First-principles data

* free monolayer of h-BN, one impact of a neutral 35 eV Ar atom, incident along the normal, aimed at a point 0.1 Å from the highest B atom, on a line that passes 0.10 Å from B at the top and 1.38 Å from N at the top, slab at 0 K, at the moment of the greatest force on the projectile: r²SCAN molecular dynamics (remark: one trajectory, not a mean) force acting on the projectile 47.1 eV/Å, projectile–nearest B distance 1.31 Å, projectile position along the inward surface normal, with the highest host atom as zero -1.06 Å, kinetic energy carried by the projectile 10.71 eV